Computed values

## underdense amorphous InGaZnO4 of density 5.53 g/cm³, O atom (bonded to 1 In, 1 Ga and 1 Zn; 3.14 Å from the defect) at an O vacancy (charge +2; the missing O was bonded to 3 In and 1 Ga; nearest metals In at 1.7 Å, Ga at 2.5 Å, In at 2.5 Å, In at 2.6 Å and Zn at 3.0 Å)
LAK on r²SCAN geometries results
remark: such values missed their lab check; a learned potential made the glass; includes a lasting rearrangement of the glass
¹⁷O QCC (C_Q): -4.77 MHz